Computed values

According to HSE, the (010) surface of Ba₂SiO₄ (dibarium silicate) (space group P2₁/m) (14.2 Å slab) has an avg. NN distance rNN of 1.914 Å, a separation of the film's two opposite outermost atomic planes of 13.62 Å and a minimum nearest-neighbour distance of 1.616 Å.
According to r²SCAN, the (112̄0) surface of Ga1 Pt3 Sc4 (space group R3̄m) (11.6 Å slab) has an avg. NN distance rNN of 2.740 Å, a separation of the film's two opposite outermost atomic planes of 9.670 Å and a minimum nearest-neighbour distance of 2.594 Å.
At the r²SCAN level, the (112̄0) surface of Ni1 O3 Pt1 (space group R3̄) (7.7 Å slab) (remark: not the ground state) shows an avg. NN distance rNN of 1.918 Å, a separation of the film's two opposite outermost atomic planes of 7.493 Å and a minimum nearest-neighbour distance of 1.805 Å.
According to r²SCAN, the (101̄0) surface of Sc8 Te1 (space group P6̄2m) (21.7 Å slab) has an avg. NN distance rNN of 3.038 Å, a separation of the film's two opposite outermost atomic planes of 20.04 Å and a minimum nearest-neighbour distance of 2.903 Å.
According to HSE, the (010) surface of CdTe (cadmium(II) telluride) (space group Pbca) (9.2 Å slab) has an avg. NN distance rNN of 2.784 Å, a separation of the film's two opposite outermost atomic planes of 7.192 Å and a minimum nearest-neighbour distance of 2.770 Å.
According to GGA-PBEsol, the (101̄1) surface of Ni3 Rh2 (space group R3̄m) (8.9 Å slab) has an avg. NN distance rNN of 2.449 Å, a separation of the film's two opposite outermost atomic planes of 8.267 Å and a minimum nearest-neighbour distance of 2.368 Å.
According to GGA-PBEsol, a slab model of the (100) surface of Ge1 S5 Sc5 (slab thickness of about 11 Å, indexed in the ordered cell, Sc atoms nearest the surface replaced with Y) has an avg. NN distance rNN of 2.580 Å, a height difference Δz between the highest and lowest atoms of 9.816 Å and a distance from a substituted site to the nearest host atom in the film of 2.573 Å.
According to r²SCAN, the (001) surface of Cd1 Pb2 S3 (space group Immm) (18.2 Å slab) has an avg. NN distance rNN of 2.777 Å, a separation of the film's two opposite outermost atomic planes of 16.22 Å and a minimum nearest-neighbour distance of 2.583 Å.
According to r²SCAN, the (100) surface of Ir2 Si2 Sr1 (space group P4/nmm) (6.2 Å slab) has an avg. NN distance rNN of 2.537 Å, a separation of the film's two opposite outermost atomic planes of 4.514 Å and a minimum nearest-neighbour distance of 2.362 Å.
According to HSE, the (100) surface of Br2 Li4 O1 (space group I4/mmm) (7.8 Å slab) has an avg. NN distance rNN of 2.096 Å, a separation of the film's two opposite outermost atomic planes of 6.187 Å and a minimum nearest-neighbour distance of 1.827 Å.
At the r²SCAN level, the (010) surface of Ir1 Ni5 Zn6 (space group Cmmm) (18.3 Å slab) shows an avg. NN distance rNN of 2.452 Å, a separation of the film's two opposite outermost atomic planes of 16.61 Å and a minimum nearest-neighbour distance of 2.407 Å.
According to r²SCAN, the (010) surface of Ge1 Ni1 Ti1 (space group Pnma) (7.4 Å slab) has an avg. NN distance rNN of 2.379 Å, a separation of the film's two opposite outermost atomic planes of 6.055 Å and a minimum nearest-neighbour distance of 2.312 Å.
According to r²SCAN, the (100) surface of Ge1 Ni3 (space group I4/mmm) (9.0 Å slab) has an avg. NN distance rNN of 2.409 Å, a separation of the film's two opposite outermost atomic planes of 7.267 Å and a minimum nearest-neighbour distance of 2.380 Å.
According to HSE, the (001) surface of BaTeO₄ (barium tellurate) (space group P2₁/c) (13.5 Å slab) has an avg. NN distance rNN of 2.009 Å, a separation of the film's two opposite outermost atomic planes of 11.44 Å and a minimum nearest-neighbour distance of 1.828 Å.
According to GGA-PBEsol, a slab model of the (100) surface of Ba1 Bi1 Cd1 F1 (slab thickness of about 9 Å, indexed in the ordered cell, Bi atoms nearest the surface replaced with As) has an avg. NN distance rNN of 2.625 Å, a height difference Δz between the highest and lowest atoms of 6.681 Å and a distance from a substituted site to the nearest host atom in the film of 2.658 Å.
At the GGA-PBEsol level, the (110) surface of Fe5 Ni1 Pd2 Pt2 (space group P4mm) (7.5 Å slab) shows an avg. NN distance rNN of 2.521 Å, a separation of the film's two opposite outermost atomic planes of 5.747 Å and a minimum nearest-neighbour distance of 2.355 Å.
At the r²SCAN level, the (010) surface of Mo3 Ti1 (space group Cmmm) (4.5 Å slab) shows an avg. NN distance rNN of 2.541 Å, a separation of the film's two opposite outermost atomic planes of 2.337 Å and a minimum nearest-neighbour distance of 2.462 Å.
At the r²SCAN level, the (001) surface of MnP-type nickel monosilicide (11.0 Å slab) shows an avg. NN distance rNN of 2.260 Å, a separation of the film's two opposite outermost atomic planes of 9.704 Å and a minimum nearest-neighbour distance of 2.232 Å.
At the HSE level, the (111) surface of K₂NiF₆ (potassium hexafluoronickelate) (space group Fm3̄m) (14.0 Å slab) shows an avg. NN distance rNN of 2.013 Å, a separation of the film's two opposite outermost atomic planes of 11.53 Å and a minimum nearest-neighbour distance of 1.764 Å.
According to HSE, the (112̄0) surface of Ba1 Li1 P1 (space group P6₃/mmc) (9.0 Å slab) has an avg. NN distance rNN of 2.692 Å, a separation of the film's two opposite outermost atomic planes of 6.803 Å and a minimum nearest-neighbour distance of 2.345 Å.
According to GGA-PBEsol, the (100) surface of As2 Au3 La1 (space group P1̄) (8.4 Å slab) has an avg. NN distance rNN of 2.575 Å, a separation of the film's two opposite outermost atomic planes of 7.488 Å and a minimum nearest-neighbour distance of 2.456 Å.
At the r²SCAN level, the (001) surface of Ga1 Sc1 Y1 (space group Pnma) (8.2 Å slab) shows an avg. NN distance rNN of 2.834 Å, a separation of the film's two opposite outermost atomic planes of 6.694 Å and a minimum nearest-neighbour distance of 2.746 Å.
At the GGA-PBEsol level, a slab model of the (010) surface of Al2 Cu2 Ni1 (film thickness ca. 7 Å, Miller indices {001} in the underlying tetragonal lattice, Ga substitution at the outermost Al positions) shows an avg. NN distance rNN of 2.470 Å, a height difference Δz between the highest and lowest atoms of 5.425 Å and a distance from a substituted site to the nearest host atom in the film of 2.522 Å.
According to GGA-PBEsol, the (001) surface of CsKO (space group C2/m) (6.8 Å film) has an avg. NN distance rNN of 2.595 Å, a separation of the film's two opposite outermost atomic planes of 5.985 Å and a minimum nearest-neighbour distance of 2.555 Å.
According to r²SCAN, the (112̄0) surface of Ba1 Ge1 Pd2 (space group R3̄m) (8.7 Å slab) has an avg. NN distance rNN of 2.701 Å, a separation of the film's two opposite outermost atomic planes of 7.138 Å and a minimum nearest-neighbour distance of 2.510 Å.
At the GGA-PBEsol level, the (110) surface of Al1 Ni1 Pd1 Rh1 (space group F4̄3m) (4.2 Å slab) shows an avg. NN distance rNN of 2.481 Å, a separation of the film's two opposite outermost atomic planes of 2.227 Å and a minimum nearest-neighbour distance of 2.457 Å.
At the r²SCAN level, the (110) surface of IrRhZnSn (space group F-43m) (4.4 Å film) shows an avg. NN distance rNN of 2.633 Å, a separation of the film's two opposite outermost atomic planes of 2.677 Å and a minimum nearest-neighbour distance of 2.601 Å.
According to r²SCAN, the (112̄0) surface of Ir1 Ru3 (space group P6̄m2) (6.7 Å slab) has an avg. NN distance rNN of 2.560 Å, a separation of the film's two opposite outermost atomic planes of 5.183 Å and a minimum nearest-neighbour distance of 2.542 Å.
According to r²SCAN, the (100) surface of ScZr2In3 (space group Cmmm) (13.2 Å film) has an avg. NN distance rNN of 3.091 Å, a separation of the film's two opposite outermost atomic planes of 11.30 Å and a minimum nearest-neighbour distance of 3.073 Å.
According to r²SCAN, the (100) surface of Br1 Cl6 Cs2 Cu1 (space group I4/mmm) (3.7 Å slab) has an avg. NN distance rNN of 2.527 Å, a separation of the film's two opposite outermost atomic planes of 3.072 Å and a minimum nearest-neighbour distance of 2.186 Å.
According to r2SCAN+D3(BJ), a sheet of SbP (space group R3m) (3 layers) has an avg. NN distance rNN of 2.597 Å, a height difference Δz between the highest and lowest atoms of 8.486 Å and an average interlayer spacing of 3.565 Å.
At the r²SCAN level, the (100) surface of As1 P1 Rh1 (space group P2₁/c) (10.9 Å slab) shows an avg. NN distance rNN of 2.292 Å, a separation of the film's two opposite outermost atomic planes of 9.139 Å and a minimum nearest-neighbour distance of 2.236 Å.